cubic intermetallic YRe₂ (110) in #227 / PBE / E_surf: 2.21 J m⁻²
orthorhombic intermetallic PdTlPb (001) in #69 / r²SCAN / E_surf: 0.51 J m⁻²
tetragonal intermetallic LaScCu₂ (111) in #123 / r²SCAN / E_surf: 1.16 J m⁻²
orthorhombic intermetallic SrNiSn₂ (001) in #63, non-spin-polarized / PBE / E_surf: 0.71 J m⁻²
hexagonal scandium rhodium boride (ScRh₃B₂) in #191, (21-31) facet / r²SCAN / E_surf: 1.97 J m⁻²
tetragonal intermetallic CsPt₂Sn₂ (001) in #139 / PBE / E_surf: 0.21 J m⁻²
CsPt2Au in R-3m, (0001) surface / r²SCAN / E_surf: 0.38 J m⁻²
ThTe in P-6m2, (10-11) surface / r²SCAN+rVV10 / E_surf: 1.09 J m⁻²